{"compound": "(100) FeB-type titanium monosilicide surface", "space_group": "Pnma", "system": "film 12.9 angstroms in thickness", "method": "DFT-PBE", "density of states within about 0.2 eV of the Fermi level [states/eV per atom]": 0.528}
{"compound": "SrCd2As2", "space_group": "P-3m1", "system": "(10-11) surface, 6.8 Å film", "method": "DFT-PBEsol", "calculated band gap [eV]": 0.70}
{"compound": "(001) LuNaO₂ surface", "space_group": "I4₁/amd", "system": "film 10.1 angstroms in thickness", "method": "PBE0@PBE", "electron affinity [eV]": 0.98}
{"compound": "B2 RuTi", "space_group": "Pm3̄m", "system": "neutral Ti-on-Ru antisite, supercell of 32 atoms", "method": "DFT-PBEsol", "density of states within about 0.4 eV of the Fermi level [states/eV per atom]": 0.475}
{"compound": "GST124", "space_group": "R3m", "system": "neutral Sb vacancy defect (site 2 of 2), 28-atom cell, chemical potentials of the pure elements", "method": "TPSS", "remark": "doubtful: it includes the strain energy of another functional's geometry", "formation energy [eV]": 0.74}
{"compound": "Nb₂LiNaO₆", "space_group": "R3", "method": "SevenNet-l3i5 (machine-learned potential)", "energy of mixing from LiNbO3 and NaNbO3 in the R3c structure [meV/atom]": 13.31}
{"compound": "Cd₂SSe", "space_group": "P3m1", "method": "DFT-PBE", "volume [Å³ per atom]": 27.8}
{"compound": "Al₃InAsSb₃", "space_group": "R3m", "system": "Hg substitutional on In, 1 of 4 replaced", "method": "DFT (r2SCAN)", "lattice constant a [Å]": 4.323, "lattice constant c [Å]": 43.00, "mean distance from the doped site to its 4 nearest neighbours [Å]": 2.758, "change in volume per atom [%]": -0.537}